InAl4P3As2 (I-4m2) by r2SCAN → lowest optical phonon at the zone centre (negative if imaginary) 59.42 cm⁻¹
hafnium molybdenum tin sulfide HfMoSn2S8 (C2/m) by PBEsol → lowest optical phonon at the zone centre (negative if imaginary) -67.76 cm⁻¹
V4GaSi (P4/mmm) by HSE06 → lowest optical phonon at the zone centre (negative if imaginary) 155.4 cm⁻¹
lanthanum lutetium vanadium oxide LaLuV2O8 (I-4m2), keeping the LuInV2O8 lattice by PBEsol → lowest optical phonon at the zone centre (negative if imaginary) -125.6 cm⁻¹
Ta-Ru-Ni-Cu compound TaRuNiCu (Pmmm), (001) plane strained biaxially by -2.4%, remaining dimensions unchanged by r2SCAN → lowest optical phonon at the zone centre (negative if imaginary) 150.0 cm⁻¹
strontium silver sulfide SrAg2S2 (P-3m1) by optB88-vdW → lowest optical phonon at the zone centre (negative if imaginary) 63.76 cm⁻¹
Al5P2AsSb2 (R3m) by PBEsol → lowest optical phonon at the zone centre (negative if imaginary) 39.35 cm⁻¹
MgBe2Zn2S5 (R3m) by PBEsol → lowest optical phonon at the zone centre (negative if imaginary) 45.80 cm⁻¹, mean electronic relative permittivity 5.388, mean lattice thermal conductivity at 300 K 15.72 W/(m K), lattice thermal conductivity across the c axis at 300 K 20.04 W/(m K), mean lattice thermal conductivity at 300 K with a single isotope of each element 16.46 W/(m K), long-wavelength refractive index (mean over directions) 2.321
copper metasilicate (Pmma), uniaxially strained by +3% along [010] by HSE06+D3(BJ) (remark: not the ground state) → lowest optical phonon at the zone centre (negative if imaginary) 44.34 cm⁻¹
Mg2Zn3S2Te3 (R3m) by r2SCAN → lowest optical phonon at the zone centre (negative if imaginary) 27.28 cm⁻¹
Sn3Ge2Pb (I-4m2) by PBEsol → lowest optical phonon at the zone centre (negative if imaginary) 27.13 cm⁻¹
cesium potassium titanium fluoride CsKTiF6 (P312) by r²SCAN+D3(BJ) → lowest optical phonon at the zone centre (negative if imaginary) -37.89 cm⁻¹, mean electronic relative permittivity 1.978, long-wavelength refractive index (mean over directions) 1.406, birefringence (extraordinary less ordinary index) -0.020
Ba2AgCu (R3m), -1% biaxial strain in the (11-20) plane by HSE06 → lowest optical phonon at the zone centre (negative if imaginary) 45.31 cm⁻¹
Ba-Mg-Tl compound BaMgTl3 (I-4m2) by r2SCAN → lowest optical phonon at the zone centre (negative if imaginary) 13.73 cm⁻¹
CdI2-type palladium ditelluride, uniaxially strained by -2.25% along [0001] by r2SCAN → lowest optical phonon at the zone centre (negative if imaginary) 73.23 cm⁻¹
potassium tin hydride KSnH (Ama2), -3% (001) biaxial strain by HSE06 (remark: doubtful: the cells may differ in a second way, such as a distortion that only some of them made, so their differences needn't come from the stated change) → lowest optical phonon at the zone centre (negative if imaginary) -56.16 cm⁻¹